Simulation summary

added oxygen atom in amorphous Ru50Ta50, mean over cells, without zero-point energy / RPBE on rescaled r²SCAN geometries (remark: not checked against measurements; a learned potential made the glass) / ΔE_sol per atom from triplet O2(g) at the lowest-energy site: -2.74 eV
added oxygen atom in amorphous Ta50N32O18, in one cell, at the most stable site, with nearby atoms Ta 2.04, Ta 2.14, Ta 2.15, Ta 2.28 Å away, without zero-point energy / PBEsol on rescaled r²SCAN geometries (remark: not checked against measurements; a learned potential made the glass) / ΔE_sol per atom from triplet O2(g) at the lowest-energy site: -4.45 eV
an extra F atom in amorphous Ta2N, in one cell, at the most stable site, with nearby atoms Ta 2.15, Ta 2.19, Ta 2.26 Å away, without zero-point energy / DFT (r2SCAN) (remark: not checked against measurements; a learned potential made the glass) / incorporation energy per atom at the most stable site (F2 gas reference): -3.52 eV
added fluorine atom in amorphous MoN, in one cell, at the most stable site, with nearby atoms Mo 2.08, Mo 2.22, Mo 2.40 Å away, without zero-point energy / DFT (r2SCAN) (remark: not checked against measurements; a most stable site has a host atom moved to another place, and a lower one may have been missed; a learned potential made the glass) / incorporation energy per atom at the most stable site (F2 gas reference): -3.56 eV
an extra F atom in amorphous TiN, mean over cells, without zero-point energy / PBEsol on rescaled r²SCAN geometries (remark: not checked against measurements; a cell of the glass isn't fully settled; a most stable site has a host atom moved to another place, and a lower one may have been missed; a learned potential made the glass) / incorporation energy per atom at the most stable site (F2 gas reference): -4.14 eV
added nitrogen atom in amorphous TaN, mean over cells, without zero-point energy / RPBE on rescaled r²SCAN geometries (remark: not checked against measurements; the glass itself settled at a site, which makes this unsure; a most stable site has a host atom moved to another place, and a lower one may have been missed; a learned potential made the glass) / incorporation energy per atom at the most stable site (N2 gas reference): -1.23 eV
an extra C atom in amorphous Ta36Si14N50, in one cell, at the most stable site, with nearby atoms Si 1.94, Si 1.95, Ta 2.12, Ta 2.15, Ta 2.47 Å away, without zero-point energy / PBEsol on rescaled r²SCAN geometries (remark: not checked against measurements; a learned potential made the glass) / solution energy at the most stable site (per atom, from diamond): -0.15 eV
an extra F atom in amorphous Ta36Si14N50, in one cell, at the most stable site, with nearby atoms Si 1.70, Ta 2.20, N 2.45 Å away, without zero-point energy / RPBE on rescaled r²SCAN geometries (remark: not checked against measurements; a cell of the glass isn't fully settled; a learned potential made the glass) / incorporation energy per atom at the most stable site (F2 gas reference): -3.23 eV